| crystal | space group | case | functional | a-axis lattice constant [Å] | length of lattice vector c [Å] | crystallographic density D$_x$ [g/cc] | avg. NN distance r$_{NN}$ [Å] | minimum first-shell coordination distance d$_{min}$ of Se [Å] | longest Se–neighbour distance in the first coordination sphere [Å] |
|---|---|---|---|---|---|---|---|---|---|
| K2TlTaSe4 | I-42m | -2.4% biaxial strain in the (001) plane | r2SCAN | 7.845 | 8.026 | 5.240 | 2.715 | 2.405 | 2.405 |